AlMoNb(11$\bar{2}$0) surface (space group #156), 4.5 Å film by PBEsol -> work function Φ 4.48 eV
S$_{2}$Ti, point defect $\mathrm{Al_{Ti}}$ in a sheet, 8.33% Al by PBEsol -> work function Φ 6.15 eV
MgAg2 (space group Immm), (001) surface, 4.4 Å film by PBE+SOC -> work function Φ 3.92 eV
CoMoSi(001) surface (space group #62), 10.4 Å film by PBEsol -> work function Φ 4.51 eV